First-principles data

According to HSE06 (partly with r²SCAN force constants) + T-matrix and Boltzmann transport, interstitial N in 3C-SiC (F-43m) (charge +1, 2 unpaired electrons, no free-carrier scattering, 1e20 defects/cm³) (remark: the same calculation in r2SCAN missed its lab check on dopants that give free carriers; the defect's scattering is probably a little low; leaves out scattering by the defect's spin or reorientation; may not be converged in the phonon mesh; from a small supercell, whose images affect the defect strongly) has a 200 K lattice thermal conductivity of 397 W/(m K), a 400 K lattice thermal conductivity of 208 W/(m K) and a 600 K lattice thermal conductivity of 146 W/(m K). At the GGA-PBEsol level, titanium-doped HfO2 in the polar Pca2_1 phase, Ti on 12.5% of cation sites (clamped to the polar phase's (111) plane at +2% biaxial strain, in its own lowest orientation, one quasi-random Hf28Ti4O64 cell) (remark: not checked against measurements) shows a total energy relative to the ferroelectric orthorhombic (Pca2_1) film of 0.0 meV per formula unit. At the HSE06+D3(BJ) level, an interstitial O atom close to the interface of amorphous HfO2 with single-layer MoS2 (0.2 Å into the monolayer MoS2 from interface 2, bonded to 1 Hf + 1 S at charge 0, bonded to 1 H + 2 Hf at charge -2) (remark: one site in one model; a metastable level; this method missed its lab check) shows a vertical level for charge -1 → 0 above the VBM of monolayer MoS2 of 1.73 eV, an E(q = 0, geometry of q = -1) − E(q = 0, relaxed geometry) of 0.38 eV and a mass-weighted displacement ΔQ between charge states 0 and -1 of 3.1 amu^½ Å. At the PBEsol ΔSCF on r²SCAN geometries level, Sc on Hf's site next to Sr on Hf's site in HfZrO4 (Pc) (polar orthorhombic phase, Hf and Zr in alternate (001) planes, charge -1, atom: Sc with 8 O at 2.00 to 2.71 Å, part of the defect) (remark: such values missed their lab check, which had only other elements) shows a ΔE_B(Sc 2p) relative to Sc_Hf (q = -1) of -0.03 eV. At the RPBE level, an ordered alloy with Sn on 1 of 8 Ga sites in GaAs (F-43m) (neutral Ga7SnAs8 cell of symmetry F-43m, in tension along [111], other stresses relaxed) shows a true stress at 1% elongation of 0.61 GPa, a true stress at 2.5% elongation of 1.80 GPa, a true stress at 5% elongation of 3.65 GPa, a true stress at 7.5% elongation of 5.39 GPa, a true stress at 10% elongation of 6.81 GPa and a true stress at 12.5% elongation of 7.78 GPa. At the RPBE ΔSCF on r²SCAN+rVV10 geometries level, an N atom (in C9H24N3Zr; bonded to 2 C and Zr; one of 2 alike) of reacted Zr(NEtMe)4 (split into C9H24N3Zr (on Mo and O) and C3H8N (on Mo)) on Mo(110)-(2×1)-O (θ = 1/2, 3-fold hollow sites) (coverage 0.55 per nm²) (remark: its lab check passed, but had no case like this; other products may be lower) shows a N 1s binding energy (referenced to the Fermi level, calibrated to one measured line) of 397.61 eV. At the RPBE//r²SCAN+rVV10 level, SrTiO3(001) (tetragonal, SrO-terminated), bare before adsorption of 7.4 HF per nm² (1.21 nm² cell) (remark: a rebuilt layer, which a real surface needn't reach) shows a ΔV_vac relative to the unmodified surface, referenced to the bulk-like potential in the slab interior of 2.50 eV. At the r²SCAN+rVV10 level, the band of the Ga-O stretch of O bonded to Ga and Mo (mixed with the Mo-O stretch of O bonded to Ga and Mo; one mode per cell) at the reacting site before the step O-MoO2Cl* + H2O → O-MoO2(OH)* + HCl (earlier: MoO2Cl2 binds at O-H and loses Cl as HCl) on amorphous InGaZnO4 with 6.9 OH per nm² (1.2 nm² cell) (remark: not checked against measurements; one small patch, and a learned potential made the glass; less sure, as it couples to atoms that were held) shows an infrared intensity I_⊥ (per cell, field perpendicular to the surface plane) of 5.5 km/mol. According to G0W0@ωB97X-D3(BJ)//ωB97X-D3(BJ), gaseous P(SH)3 (name: tris(sulfanyl)phosphine) has a binding energy of the occupied level numbered 7 from the HOMO, degenerate sets counted once of 18.4 eV. According to HSE06 ΔSCF on r²SCAN+rVV10 geometries, a Si atom (in Cl3Si; bonded to 3 Cl, and to O of the surface) of reacted SiHCl3 (split into Cl3HOSi (with OH from the slab, with no bond to the surface) and H (on Si)) on dimer-reconstructed Si0.5Ge0.5(100) bearing OH on Si and H on Ge in all dimers, in an alternating left-right pattern along the row (coverage 0.82 per nm²) (remark: its lab check passed, but had no case like this; one random arrangement of the alloy; other products may be lower) has a Si 2p3/2 binding energy (referenced to the vacuum level of the adsorbate-free surface, calibrated to one measured line) of 108.29 eV and a Si 2p3/2 core-level shift with respect to the substrate line of 4.55 eV. According to rev-vdW-DF2, AlCl3* → AlCl2* + Cl* over Al-terminated Al3Ti(110) in the presence of 8.6 CH3 per nm² (1.4 nm² cell) (remark: this method missed its lab check on clean surfaces' barriers; the layer has a lower arrangement that the search missed; the barrier may be far too high, as the path may not begin at the reactant's lowest pose; the surface itself rearranges; counts from the reactant's rearranged layer; the top may be too high, as its layer is in a higher form than the reactant's; the layer is metastable; only an estimate, as no saddle converged; it binds differently on the clean surface) has a ΔE_TS relative to the clean surface (gas-phase reference for both) of 3.10 eV. According to HSE06-D3(BJ)//r²SCAN+rVV10, the reaction O-Zr(NEtMe)3* → O-ZrH(NEtMe)2* + MeN=CHMe (β-hydride elimination; following O-H* + Zr(NEtMe)4 → O-Zr(NEtMe)3* + HNEtMe; the grafted Zr is bonded to one O and one OH of the surface) on α-cristobalite SiO2(101) at a hydroxyl coverage of 4.9 nm⁻² (one OH per silanol Si) (1.63 nm² cell) (remark: not checked against measurements) has a reaction energy to the separated products of 2.35 eV, a best-site reaction energy to the separated products of 2.11 eV, a ΔE_r to the adsorbed state, before desorption of 1.34 eV and a gaseous product desorption energy of 1.01 eV. According to ωB97M-V//ωB97X-D3(BJ), the gas-phase dissociative ionization e⁻ + Zr(NCO)(NMe2)3 → Zr(NCO)(NMe2)2 + NMe2⁺ (rearranged) + 2 e⁻ (remark: not checked against measurements) has a thermochemical onset at 0 K of 9.61 eV. According to r²SCAN ΔSCF, an O atom (neighbours Ga at 1.81 Å (which has 4 O), Ga at 1.86 Å (5 O), Ga at 2.15 Å (5 O)) in amorphous Ga2O3 (defect-free, quenched sample 6) (remark: not checked against measurements; a learned potential made the glass) has a ΔE_B(O 1s) with respect to the pristine-film O average of -0.63 eV. According to r²SCAN+rVV10, the etch step (*N)2(*NH)Hf(NH2) + HCl(g) → (*N)2(*NH)HfCl + NH3(g) (HCl replacing NH2; Hf in place of the reacting Si atom; the site also has a dative bond to *NH) on β-Si3N4(0001) with surface group densities of 6.0 nm⁻² for NH2 and 6.0 nm⁻² for NH (1.50 nm² cell) has an interatomic distance between the newly bonded Hf and Cl atoms in the product of 2.44 angstrom. At the transition-state theory on r²SCAN+rVV10 level, the reaction N-AlMeCl* + NH2 → N-AlCl(NH2)* + Me (ligand's substitution by a radical; following N-H* + AlMe2Cl → N-AlMeCl* + CH4; the grafted Al is bonded to one N and one NH2 of the surface) on NH2/H-terminated AlN(10-10) (one NH2 per surface Al, one H per surface N) (0.93 nm² cell) (remark: not checked against measurements) shows a common logarithm of the rate coefficient in s⁻¹ for reaction from the adsorbed state at T = 300 °C of 2.0 and a common logarithm of the rate coefficient in s⁻¹ for reaction from the adsorbed state at T = 400 °C of 3.2. At the r²SCAN molecular dynamics level, the recoil ejection of O from the surface of pristine monoclinic HfO2(-111) (kick 50° from the outward normal at a random open azimuth to the O atom, which has 2 O-Hf bonds to the surface and is outermost, 1.31 nm² cell at 0 K, one trajectory after a recoil of 16.11 eV) shows an O height change z(5.99 fs) − z(0) of 0.51 angstrom, an O height change z(13.85 fs) − z(0) of 1.04 angstrom, an O height change z(22.92 fs) − z(0) of 1.54 angstrom, an O height change z(33.45 fs) − z(0) of 2.04 angstrom, an O height change z(45.4 fs) − z(0) of 2.53 angstrom and an O height change z(59.94 fs) − z(0) of 3.03 angstrom. According to LAK on r²SCAN geometries, an O atom (bonded to 4 In at 2.11 to 2.33 Å) in amorphous mixed oxide of indium, gallium and zinc in the atomic proportions 2:3:1 (defect-free, quenched sample 7) (remark: such values missed their lab check; a learned potential made the glass) has a ¹⁷O C_Q of -1.56 MHz. According to BEEF-vdW on rev-vdW-DF2 geometries, an ordered monolayer of the phosphonic acid C12H24F3O3P (R-PO(OH)2 → RPO3H* + ½ H2, R = 12,12,12-trifluorododecyl) on (111) face of bare gold (3.43 molecules per nm², 1 per cell) (remark: not checked against measurements; without the herringbone reconstruction) has a ΔE_rxn per molecule (vs uncoated surface + gas, negative if favourable) of -0.88 eV and a φ (uncoated substrate) of 5.35 eV. According to ωB97M-V/C-PCM//B3LYP-D4, the aqueous cleavage of the Si-O bond of Si(OH)3-OSi(OH)3 (a cluster model of SiO2) by H3PO4 (3 further explicit waters, etchant at 1 mol/L, associative path) (remark: this method missed its lab check) has a reactant-complex free energy at 25 °C, referenced to the free reactants of -3.2 kJ mol⁻¹. According to dielectric-dependent range-separated hybrid r²SCAN, an adatom of Ca on free-standing monolayer 2H-WS2 (remark: such values missed their lab check) has a trap level E_t − E_v (+2/+1) of 0.94 eV, a trap depth E_c − E_t (+2/+1) of 1.99 eV and a vacuum-aligned ε(+2/+1) of -5.49 eV. According to BEEF-vdW on rev-vdW-DF2 geometries, an ordered monolayer of the alcohol C8H18O (R-OH → RO* + ½ H2, R = octyl) on bare Ta(110) (5.21 molecules per nm², 2 per cell) (remark: not checked against measurements) has a ΔE_rxn per molecule (vs uncoated surface + gas, negative if favourable) of -2.21 eV and a φ (uncoated substrate) of 5.01 eV. At the r²SCAN on r²SCAN+rVV10 geometries level, HfS2 (P-3m1) with 11.1% V substitution for Hf (1.7×10²¹ cm⁻³) (bulk layered crystal, periodic array of neutral dopants, at the undoped r2SCAN+rVV10 lattice, no spin-orbit coupling) (remark: not checked against measurements; the valence band edge is ill-defined) shows a band centre of the majority-spin V d states in the conduction band above the VBM of 2.34 eV, a bottom edge of the V d level (majority spin) in the CB relative to the VBM of 2.16 eV, a top of the majority-spin V d level in the conduction band above the valence band edge of 2.72 eV, an occupancy of the V d level in the conduction band, majority spin of 0.0 % and a V character of the majority spin V d-derived conduction-band level of 38 %. According to HSE, P_i in rhombohedral Bi2Se3 (remark: a lower state may be missing; spin-orbit coupling matters here, and is left out; a charge may not be stable; an unsure finite-size correction; this method missed its lab check) has a trap level E_t − E_v (+5/+3) of 0.28 eV and a trap depth E_c − E_t (+5/+3) of 0.56 eV. At the HSE level, substitutional lead on the cerium site in cubic cerium(IV) oxide (remark: spin-orbit coupling matters here, and is left out; r2SCAN misplaces the host's 4f levels; not converged with the cell's size; the host's gap may be too narrow) shows a trap level E_t − E_v (+4/+3) of 0.53 eV and a trap depth E_c − E_t (+4/+3) of 3.10 eV. At the HSE level, O interstitial near the amorphous Al2O3/amorphous In3GaZn2O8 interface (3.6 Å into the amorphous Al2O3 from interface 1, bonded to 1 Al + 1 In + 1 O at charge +1, bonded to 3 Al at charge -2) (remark: one site in one model) shows a net spin polarization N↑ − N↓ in charge state 0 of 0.00 μB, a shortest bond length of the O atom, to O, charge state 0 of 1.444 angstrom and an intrinsic atomic orbital charge, O atom, q = 0 of -0.44 e. At the PW6B95-D3(BJ)//ωB97X-D3(BJ) level, the gas-phase adduct of InCl3 with Si2Cl6 preceding the silylation step that forms In(SiCl3)Cl2 and SiCl4 (singlet) (remark: not checked against measurements) shows an enthalpy minus the summed enthalpies of the isolated reactants, all at 298 K of -30.0 kJ mol⁻¹. At the LC-ωPBE-D3(BJ)/SMD//B3LYP-D4 level, HCl + Sn(OH)(CH3)2(OSn(OH)2(CH3)) → SnCl(OH)(CH3)2 + Sn(OH)3(CH3) (in water) (undissociated molecules at 1 mol/L in pure water, no explicit solvent) (remark: checked against only a few measurements) shows a Gibbs free energy change for the reaction at 25 °C of -75.3 kJ mol⁻¹. At the r²SCAN on r²SCAN+rVV10 geometries level, an N atom (in C2H6N; bonded to 2 C, and to 2 W of the surface) of the adsorbed product of the step Ta(NMe2)5 → Ta(NMe2)4* + NMe2* on clean (110) surface of tungsten (coverage 0.88 per nm²) (remark: the product may have lower forms) shows a Bader effective charge of nitrogen in the ground state of -1.26 e, a QTAIM charge of N in the presence of the core hole, including the hole's charge of -1.21 e and a gain in QTAIM electron population of the adsorbate due to the core hole (exaggerates the charge transfer) of 0.61. According to DD-PBE0 on r²SCAN+rVV10 geometries, perovskite CaTiO3 with 1 In and 1 Nb both substituting for Ti per 8 formula units (lowest arrangement found, stress-free, space group P1) (remark: not checked against measurements) has a theoretical E_gap of 3.73 eV. At the HSE level, Cl_O in monoclinic ZrO2 (P21/c, no. 14) (on the O site with 3 Zr neighbours at a mean 2.09 Å, net spin 1 μB at charge 0 and 0 μB at charge -1) (remark: such values missed their lab check) shows a relaxation energy in charge state 0, from the equilibrium geometry of charge state -1 of 0.62 eV, a mean number of phonons emitted (Huang–Rhys factor) on relaxing in charge state 0 from the charge -1 geometry of 12, an effective harmonic phonon energy of the q = 0 potential energy curve in the 0/-1 configuration coordinate diagram of 39 meV, a relaxation energy in charge state -1, from the equilibrium geometry of charge state 0 of 0.47 eV, a mean number of phonons emitted (Huang–Rhys factor) on relaxing in charge state -1 from the charge 0 geometry of 8.8 and an effective harmonic phonon energy of the q = -1 potential energy curve in the 0/-1 configuration coordinate diagram of 35 meV. At the HSE06 on r²SCAN+rVV10 geometries level, wurtzite Al0.75Sc0.25N with Si on 2.08% of the cation sites and C on 2.08% of the anion sites (stress-free, one quasi-random Al35Sc12SiCN47 cell) (remark: this method missed its lab check) shows a theoretical E_gap (counting any defect levels) of 4.16 eV.